With r2SCAN+U+rVV10 shifted to the HSE06 gap, we obtain for FeOF$_{3}$ [P$\bar{1}$, #2] an onset of direct absorption at 1 per μm of 2.92 eV, a calculated onset above band gap of 0.01 eV, an onset of direct absorption at 10 per μm of 6.22 eV, a direct absorption at 589 nm of 0.00 per μm and an efficiency of an ideal solar cell 0.5 μm thick by direct absorption of 2.2 %. With r2SCAN+rVV10, we obtain for Mg$_{2}$In$_{2}$S$_{5}$ [R3m, #160] an electron density of states mass of 0.26 m_e, an effective density of conduction states at 300 K of 3.3e+18 per cm³, a distance to the next conduction band of 1.02 eV, a hole mass of 2.5 m_e, a hole density of states mass of 7.0 m_e and an effective density of valence states at 300 K of 4.6e+20 per cm³. Calculations on BaMgPt$_{2}$Zn [I$\bar{4}$m2, #119] with r2SCAN yield an elastic constant (C11) of 110 GPa, an elastic constant (C12) of 50.2 GPa, an elastic constant (C13) of 69.9 GPa, an elastic constant (C33) of 119 GPa, an elastic constant (C44) of 33.8 GPa and an elastic constant (C66) of 29.2 GPa. With r2SCAN, we obtain for CaSc2Zn9 [R-3m] a plasma frequency of 4.55 eV, a rms Fermi velocity of 5.11 ×10⁵ m/s, a resistivity times mean free path of 13.0 ×10⁻¹⁶ Ω m², a lowest plasma frequency of 4.21 eV, a highest plasma frequency of 4.71 eV and a resistivity times mean free path along best axis of 11.9 ×10⁻¹⁶ Ω m². With r2SCAN+rVV10, we obtain for CrPS3 [Pnma] a mean Bader basin volume (Cr) of 9.3 Å³, a mean Bader basin volume (P) of 18.2 Å³ and a mean Bader basin volume (S) of 23.4 Å³. With r2SCAN, we obtain for ScTi$_{3}$Rh$_{4}$ [P4/mmm, #123] a bulk modulus of 184 GPa. Calculations on Li$_{4}$Be$_{3}$(PO$_{4}$)$_{3}$I [P$\bar{4}$3n, #218] with r2SCAN yield a mean Bader basin volume (Li) of 3.3 Å³, a mean Bader basin volume (Be) of 1.3 Å³, a mean Bader basin volume (P) of 2.7 Å³, a mean Bader basin volume (O) of 16.0 Å³ and a mean Bader basin volume (I) of 53.7 Å³. Calculations on FrMnF$_{4}$·2H$_{2}$O [C2/c, #15] with r2SCAN+U yield an electron mass (along a) of 17 m_e and an electron mass (along b) of 41 m_e.